monoclinic HfO₂ (No. 14), Tc replacing Hf, charge +2, spin 1/2, about C1 symmetry, nucleus: O with 1 Tc at 2.00 Å and 3 Hf at 2.22 to 2.38 Å, 2.0 Å from the atom with the most spin by HSE06 => ¹⁷O hyperfine coupling (A_xx + A_yy + A_zz)/3 -2.09 MHz, anisotropic ¹⁷O hyperfine coupling constant b (A∥ = a + 2b) -9.61 MHz, ¹⁷O NQCC -5.51 MHz, EFG asymmetry (V_xx − V_yy)/V_zz 0.27, net spin within the atom's Voronoi cell 0.038 electrons, p contribution to the site's PAW-sphere spin magnetisation 0.023 electrons
hydroxylated β-Ga2O3(010), with 5.8 terminal OH and 5.8 bridging OH per nm², Cl atom (bonded to Ga of the surface; accepting 3 H bonds from O) of reacted SiMe3Cl (split into C3H9Si (on O) and Cl (on Ga)), coverage 0.73 per nm² by PBEsol ΔSCF on r²SCAN+rVV10 geometries (remark: its lab check passed, but had no case like this; other products may be lower) => Cl 2p3/2 BE (vs. E_vac of the adsorbate-free surface, one-point calibration to experiment) 203.43 eV
Ir(CH₂CHCH₂)₃ on the (211) surface of iridium precovered with 7.7 oxygen atoms per nm², 1.82 nm² cell by RPBE//rev-vdW-DF2 (remark: the same calculation in rev-vdW-DF2 missed its lab check on clean surfaces) => chemisorption or physisorption energy (negative if bound) -0.10 eV
Si (001) (2×1 phase, H-capped elsewhere), band of the symmetric Si-H stretch of SiH3 bonded to Ge (one mode per cell) at the reacting site after the step SiH3CH3(g) → SiH3* + CH3* (at the two atoms of one dimer (bare Si and bare Ge)), 2.4 nm² cell by GGA-PBEsol (remark: the product may have lower forms) => mean bond length ⟨r⟩ of the stretching bonds 1.499 Å
alpha-quartz SiO₂, Bi replacing Si, charge 0, spin 1/2, about C1 symmetry, nucleus: O with 1 Si at 1.62 Å and 1 Bi at 2.11 Å, with the most spin by PBEsol on HSE06 geometries (remark: the sign means little, as η is near 1) => ¹⁷O NQCC -5.09 MHz
TiSi (No. 62), In at an interstitial site by optB86b-vdW on r²SCAN geometries (remark: not checked against measurements; it pushes an atom of Si off its site) => heat of solution of In from bulk indium 5.70 eV
tantalum-doped Ga₂O₃ in the α (R-3c) phase (Ta on 6.25% of Ga sites, 2.6×10²¹ Ta atoms per cm³), periodic array of neutral dopants, at the undoped r2SCAN lattice, no spin-orbit coupling by HSE06 on r²SCAN geometries (remark: not checked against measurements; dopant states pin the Fermi level, so the carrier count is an estimate) => doped-to-undoped conduction band velocity ratio at the filling level for one electron per dopant, corrected for supercell band folding 0.89, Bloch character of the unfolded conduction band at the filling level for one electron per dopant atom 85 %, contribution of tantalum orbitals to the conduction band at the hypothetical Fermi surface for one electron per dopant 7.9 %, replaced-atom character of the undoped conduction band at the energy corresponding to a filling of one electron per dopant 3.2 %
bond scission Si₂H₆* → SiH₃SiH₂* + H* on Ru/Si-terminated CsCl-structure RuSi(110) bearing 6.2 coadsorbed CO per nm², 0.97 nm² cell by RPBE//rev-vdW-DF2 (remark: the saddle has no imaginary mode on a rigid slab; the top lies below the separated reactants or products) => transition-state energy relative to the separately adsorbed products 0.70 eV
(Ca, Ta) co-doped monoclinic HfO₂ (P21/c) with 3.12% Ca and 6.25% Ta on the cation sites, stress-free, one quasi-random Hf29Ta2CaO64 cell by r²SCAN+rVV10 (remark: not checked against measurements) => ⟨ε_∞⟩ 4.62
BAs (F-43m), under a constant hydrostatic pressure of 4 GPa, in shear on (111) along [11-2], other stresses relaxed, stress and strain counted from the hydrostatic state by r²SCAN (remark: on a coarse k-mesh that may miss the band edges) => bandgap at the r2SCAN peak stress 0.00 eV
freestanding (110)-oriented rutile GeO₂ (P42/mnm) film 4 cation layers thick, 2×1 cell, with 2 HF taken up on each face per 36 Å² cell by one-shot HSE06 on r²SCAN+rVV10 orbitals and geometries (remark: not checked against measurements; sensitive to the arrangement of H) => IP − IP_bare (each from the bulk valence band edge and averaged over both faces) -0.38 eV
bare Ru(0001), surface Ru atom (bonded to 9 Ru, and to C and W of the adsorbate; level with the adsorbate-free surface's top heavy atom; one of 2 alike) beside the adsorbed product of the step W(CO)6 → W(CO)5* + CO*, coverage 0.99 per nm² by r²SCAN on r²SCAN+rVV10 geometries (remark: the product may have lower forms) => Q_Bader of Ru (ground state) -0.07 e, Bader atomic charge q(Ru) in the core-hole final state, hole charge counted -0.35 e
N₂H₄* → 2 NH₂* on acac-precovered Mo(110) (2.3 acac/nm²), 1.75 nm² cell, acac: acetylacetonate by r²SCAN+rVV10//rev-vdW-DF2 (remark: the same calculation in rev-vdW-DF2 missed its lab check on clean surfaces' barriers; the layer has a lower arrangement that the search missed) => transition-state energy relative to the adsorbed reactant 0.50 eV
a rearranged form of bare monoclinic ZrO2(001), after adsorbing 0.9 HCl per nm², 1.07 nm² cell by rev-vdW-DF2//r²SCAN+rVV10 => surface-modification-induced change in vacuum level relative to the electrostatic potential at the slab center -0.26 eV
ferroelectric LiTaO₃, Br replacing O by DD-RSH-CAM (remark: this method missed its lab check) => E(3+/+) - E_VBM 2.24 eV, E_CBM - E(3+/+) 4.30 eV, E(+/0) - E_VBM 5.99 eV, E_CBM - E(+/0) 0.55 eV
wurtzite GaN (No. 186), Cd–In complex (Cd_Ga–In_Ga), charge 0, spin 1/2, about Cs symmetry, nucleus: Ga with 4 N at 1.89 to 1.95 Å, 3.91 Å from the atom with the most spin, mean of 2 alike by r²SCAN on HSE06 geometries => ⁶⁹Ga quadrupole coupling constant -9.14 MHz, net spin within the atom's Voronoi cell -0.002 electrons
corundum (Al₂O₃), As replacing O, neutral, 1 unpaired electron, 1e20 defects/cm³ by HSE06 (partly with r²SCAN force constants) + T-matrix and Boltzmann transport (remark: the same calculation in r2SCAN missed its lab check; leaves out scattering by the defect's spin or reorientation) => average inverse relaxation time for phonon-defect scattering at 2 THz (mass term only) 0.41 ns⁻¹, average inverse relaxation time for phonon-defect scattering at 3 THz (mass term only) 2.8 ns⁻¹, average inverse relaxation time for phonon-defect scattering at 4 THz (mass term only) 15 ns⁻¹, average inverse relaxation time for phonon-defect scattering at 6 THz (mass term only) 130 ns⁻¹, average inverse relaxation time for phonon-defect scattering at 8 THz (mass term only) 67 ns⁻¹, average inverse relaxation time for phonon-defect scattering at 12 THz (mass term only) 30 ns⁻¹
glassy MgSiO₃, one He atom, at one cell's lowest site, centred 2.76 Å from the nearest atom of the undisturbed glass, closest contact He to O 2.77 Å by rev-vdW-DF2 on r²SCAN+rVV10 geometries (remark: not checked against measurements; a learned potential made the glass) => incorporation energy relative to the isolated gas species (negative if bound) -0.03 eV
bare (110)-oriented In₀.₅Ga₀.₅As substrate, etch step *InF + HF(g) → *InF-F + H (on 1 As) (HF splitting its H-F bond; once the site has reacted with 1 HF), 1.46 nm² cell by r²SCAN+rVV10 (remark: not checked against measurements; other bonds change too; the alloy is an ordered stand-in; the product isn't quite the equation's) => E(product) − E(separated reactants) -0.66 eV
unsupported (111) thin film of fluorite-structured CeO₂ (Fm-3m) with 5 cation layers, with 3 HF taken up on each face per 51 Å² cell by r²SCAN+rVV10 (remark: not checked against measurements; sensitive to the arrangement of H; the k-mesh can miss a band edge) => ionisation energy (mean of both faces) 7.95 eV, electron affinity averaged over both surfaces 5.79 eV, theoretical band-gap energy (counting any surface states) 2.16 eV
zinc-blende AlP (No. 216), Sn replacing Al, charge +1 by HSE06 (partly with r²SCAN force constants) + T-matrix (remark: not checked against measurements; the defect's scattering is probably a little low; a charged defect's resonance can depend on the cell's size) => ν_res, lowest resonant scattering frequency of phonons, sharp or broad, from phase shifts 2.7 THz
reactant complex of the gas-phase oxidative addition Pt(acac)2 + N2H4 → Pt(acac)2(NH2)2, singlet; acac: acetylacetonate by ωB97X-D3(BJ) => internuclear distance R(N-N) of the bond that undergoes scission 1.44 Å, Mayer index for the N–N bond that undergoes scission 1.07, Pt–N distance for the shorter bond formed in the reaction 2.02 Å, Mayer BO of the shorter Pt-N bond created by the reaction 0.74, Pt–N distance for the longer bond formed in the reaction 2.99 Å, bond order from Mayer analysis of the longer Pt–N bond formed on going from reactants to products 0.05
Al(Me-amd)Cl adsorbed on Al/Cu-terminated η2-CuAl(001) (axes b < c < a), Me-amd: N,N'-dimethylacetamidinate by rev-vdW-DF2 => Bader net charge Q_ads -1.05 e, change in work function due to adsorption of one adsorbate per 1.23 nm² 0.03 eV, wavenumber of the stiffest harmonic adsorbate mode 3012 1/cm
a vacancy of Pd in free-standing monolayer PdS2 (pentagonal) by rev-vdW-DF2 (remark: such values missed their lab check) => E(+/0) - E_VBM -0.39 eV